First-principles data

Task: estimate the r²SCAN+rVV10 result for CH3F adsorbed on β-Si3N4(0001) with 6.0 NH2 and 6.0 NH per nm² (coverage 0.67 per nm², intact).
Answer: shortest nonbonded distance from adsorbate F to surface H 2.59 Å, largest change in C-F bond length on adsorption 0.010 Å and largest change in C-H bond length on adsorption -0.002 Å

Q: What does r2SCAN give for a Ga atom (bonded to 5 O; 3.65 Å from the defect) at an O vacancy (charge +2; the missing O was bonded to 1 In, 2 Ga and 1 Zn; nearest metals Ga at 2.3 Å, In at 2.4 Å, Ga at 2.5 Å, Ga at 2.8 Å and Zn at 2.9 Å) in InGaZnO4 (amorphous) (remark: such values missed their lab check; a learned potential made the glass)?
A: The quadrupole coupling C_Q of ⁷¹Ga is -15.3 MHz and the field-gradient asymmetry η is 0.61.

Task: estimate the PBE0-D3(BJ)//ωB97X-D3(BJ) result for gaseous AlMe2(NH2) (name: amidodimethylaluminium) (remark: not checked against measurements; more diffuse functions might bind the anion more; the ion is at best metastable).
Answer: adiabatic electron affinity -0.22 eV and anion vertical detachment energy 0.33 eV

Q: What does ωB97X-D3(BJ) give for gaseous Co(OAc) (name: (acetato)cobalt)?
A: The Hirshfeld charge on the Co atom is 0.34 e, the Hirshfeld charge on the acetato ligand is -0.34 e, the Hirshfeld spin population on the Co atom is 1.94 and the Hirshfeld spin population on the acetato ligand is 0.06.

Task: estimate the BEEF-vdW + harmonic transition-state theory on rescaled rev-vdW-DF2 geometries and vibrations result for O penetration into Nb(110) (1.6 O atoms/nm², from its most stable site on the surface to that up to 2.15 Å deep).
Answer: log10 of the rate constant in s⁻¹ (200 °C) -6.7, log10 of the rate constant in s⁻¹ (300 °C) -3.3 and log10 of the rate constant in s⁻¹ (400 °C) -0.9

Q: What does HSE06 ΔSCF give for a C atom (bonded to 1 O at 1.43 Å and 3 Si at 1.88 to 1.95 Å; bonded to the added O; 0.7 Å into the 4H-SiC from the interface at the C face (000-1) of 4H-SiC) at interstitial O (charge -2; 0.6 Å into the amorphous SiO2 from the interface at the C face (000-1) of 4H-SiC) in a stack of nitrided SiO2 on the (0001) and (000-1) faces of 4H-SiC (remark: atoms' shifts narrowly missed their lab check; one small model of the interface; a lower structure may be missing)?
A: The core-level C 1s binding-energy shift (relative to the mean line inside the 4H-SiC without the defect) is 0.55 eV.

Task: estimate the vdW-DF2 result for 1,3-dimethylimidazol-2-ylidene adsorbed on W(110), with half a layer of O in threefold hollows (2×1) (coverage 0.88 per nm², intact).
Answer: shortest bond from adsorbate C to surface W 2.39 Å

Q: What does transition-state theory on optB88-vdW//r²SCAN+rVV10 give for the reaction MoCl5 → MoCl4* + Cl* at a full inhibitor layer of aniline (bound by aniline + OH* → C6H6N* + H2O; 4.2 per nm²), less one molecule per cell, on a-HfO2 (6.7 OH/nm²) (1.19 nm² cell, gas at 10 Pa) (remark: not checked against measurements; from a constrained structure, not a true saddle; in the adsorbed product the ligand only bridges to the surface; one patch of a glass that a learned potential made; the product can fall back, so it assumes a further step that takes 1 s; with estimated vibrations)?
A: The log10 of the net rate per site in s⁻¹, ignoring competing reactions (250 °C) is -3.3, the log10 of the net rate per site in s⁻¹, ignoring competing reactions (400 °C) is -5.5 and the log10 of the net rate per site in s⁻¹, ignoring competing reactions (550 °C) is -7.0.

Q: What does RPBE//rev-vdW-DF2 give for RuF5* + AlH2* → RuF4* + AlH2F* on Ru(0001) (remark: this method puts whole depositions too far uphill)?
A: The reaction energy (each species adsorbed separately) is -2.21 eV.

Task: estimate the r2SCAN result for CsCl-type PdBe (remark: not checked against measurements; the lattice has imaginary phonons at 295 K in one or more functionals).
Answer: Fermi surface area summed over both spins 38.4 Å⁻², mean Fermi velocity 8.67 ×10⁵ m/s and density of states at the Fermi level 0.514 states/(eV atom)

Task: estimate the r²SCAN-D4//ωB97X-D3(BJ) result for gaseous GeCl2Br2 (name: dibromodichlorogermane) (remark: this method's mean absolute error is over its lab check's limit).
Answer: vertical ionization energy 10.48 eV

Task: estimate the TASK result for an O vacancy near the interface in Hf0.5Zr0.5O2/SiO2/Si(001) (1.7 Å into the amorphous SiO2 from interface 3, the second interface of SiO2 with Hf0.5Zr0.5O2, at a site bonded to 2 Si) (remark: one site in one model; one charge is only metastable; the same calculation in HSE06 missed its lab check).
Answer: transition level above valence band of Si (+1/0) -1.15 eV

Q: What does transition-state theory on rev-vdW-DF2//r²SCAN+rVV10 give for the reaction [C4H9S]* + MoCl5 → Cl* + [C4H9S]MoCl4 at a full inhibitor layer of butanethiol (bound by BuSH + OH* → C4H9S* + H2O; 3.0 per nm²), less one molecule per cell, on hydroxylated m-ZrO2(-111) slab carrying 4.5 bridging OH per nm² (1.33 nm² cell, gas at 10 Pa) (remark: not checked against measurements; no saddle was found; the products lie above the transition state; with estimated vibrations)?
A: The log10 of the reaction probability per collision (400 °C) is 0.0.

Q: What does rev-vdW-DF2 give for the band of the scissor of NH2 bonded to Si (4 modes per cell) at the reacting site after the step N-H* + HfCl4 → N-HfCl3* + HCl on α-cristobalite SiO2(101) surface with 4.9 NH2/nm² (1.6 nm² cell) (remark: such values missed their lab check in r2SCAN+rVV10; one of several forms of this termination; the product may have lower forms)?
A: The harmonic wavenumber (intensity-weighted mean) is 1541 cm-1.

Task: estimate the r²SCAN+rVV10 result for a bilayer of α-In2Se3-type In2S3 (fourfold side down) in AbBcA CaAbC stacking (sites lettered from the bottom, anions in capitals) (remark: rough, as the gap is nearly or fully closed; a layer's own planes slip at some shifts, so it may keep its form only by symmetry).
Answer: interlayer spacing between the facing atomic planes 3.030 Å, interlayer shear mode of rigid layers 14.8 cm-1 and interlayer breathing mode of rigid layers 26.6 cm-1

Task: estimate the PBE0-D3(BJ)/SMD//B3LYP-D4 result for the aqueous cleavage of the Si-C bond of Si(OH)3-C≡CH (a cluster model of a low-k film, as made or after a plasma) by F⁻ (3 further explicit waters, etchant at 1 mol/L, associative path) (remark: this method missed its lab check; the change with temperature is unreliable; B3LYP-D4 and ωB97M-V disagree, so the saddle may be misplaced).
Answer: log10 of the Eyring rate per bond in s⁻¹ (80 °C, 1 mol/L of etchant) 3.3

Q: What does RPBE on rescaled rev-vdW-DF2 geometries give for Si-terminated tetragonal MoSi2(112) with one Mo atom 1.1 Å below the surface replaced by Hf (remark: the same calculation in rev-vdW-DF2 missed its lab check on pure metals)?
A: The substitution energy (Hf taken from solid Hf, Mo returned to solid Mo) is 0.49 eV and the segregation energy (from the like site 5.0 Å deep, negative if this site is favored) is -0.72 eV.

Task: estimate the scalar-relativistic MP2 result for a two-atom system of uncharged F and I in free space (lowest electronic state found, head-on collision, by centre-of-mass energy) (remark: not checked against measurements).
Answer: distance of closest approach (at 1 eV) 1.505 Å, distance of closest approach (at 3 eV) 1.448 Å, distance of closest approach (at 10 eV) 1.327 Å, distance of closest approach (at 30 eV) 1.162 Å, distance of closest approach (at 100 eV) 0.945 Å and distance of closest approach (at 300 eV) 0.717 Å

Task: estimate the rev-vdW-DF2 with HSE06 band edges result for P on O's site in alpha-Ga2O3 (R-3c) (with the pure elements as reservoirs) (remark: an unsure finite-size correction; not checked against measurements).
Answer: formation energy with Fermi level in mid gap 4.79 eV and most stable charge with Fermi level in mid gap 5 e

Task: estimate the ωB97M-V//ωB97X-D3(BJ) result for the gas-phase dissociative electron attachment e⁻ + AlMe(AsH3) → Al(AsH3) + CH3⁻ (remark: not checked against measurements).
Answer: thermochemical threshold energy at 0 K 2.98 eV

Q: What does r²SCAN+rVV10 give for wurtzite-structure AlN with an overall cation-site B fraction of 25% and the dopants filling adjacent cation layers along c in turn (stress-free, Al36B12N48 cell) (remark: the same calculation in HSE06 missed its lab check)?
A: The computed band gap (counting any defect levels) is 3.91 eV.

Q: What does harmonic transition-state theory on rev-vdW-DF2 give for the reaction CCHCH2CHCCH2CH2CHO* → CCHCH2CHCCH2CH2CO* + H* on Ir(111) (remark: this method missed its lab check on barriers)?
A: The log10 of the forward rate constant in s⁻¹ (200 °C) is 12.5, the log10 of the forward rate constant in s⁻¹ (300 °C) is 12.6, the log10 of the forward rate constant in s⁻¹ (400 °C) is 12.7 and the log10 of the backward rate constant in s⁻¹ (300 °C, per site at unit coverages) is 4.1.

Q: What does r²SCAN+rVV10 give for 1,2,4-triazole adsorbed on TiN(111), with a full layer of O in the places of the next N (coverage 1.08 per nm², intact) (remark: an idealized termination; a bond of the surface opens)?
A: The net Bader charge on the adsorbate is 0.13 e and the work function change on adsorption is -2.40 eV.

Q: What does r²SCAN-D4//ωB97X-D3(BJ) give for the reactant complex of the gas-phase abstraction AlCl3 + SiCl3 → AlCl2 + SiCl4 (doublet) (remark: not checked against measurements)?
A: The enthalpy at 298 K relative to the separated reactants is -39.0 kJ/mol.